First-principles data

Task: estimate the r²SCAN result for MgNi2Ga [Pm-3m].
Answer: energy of formation -0.29 eV per atom

Task: estimate the WC result for Au2CuSb [P4/mmm] (remark: doubtful: it includes the strain energy of another functional's geometry).
Answer: energy of formation 0.06 eV per atom

Task: estimate the GGA-PBEsol result for MgZn3S2Se2 [Pmm2].
Answer: energy of formation -0.87 eV per atom

Q: What does optB88-vdW give for CuAlSe2 [R3m]?
A: The energy of formation is -0.60 eV per atom.